First-principles data

- monoclinic Zn2SrK2O4 (No. 12): r²SCAN rigidity modulus 28 GPa, elastic modulus (E) 73 GPa
- orthorhombic Cd2Rh2B (No. 63): r2SCANh calculated Eg 0.00 eV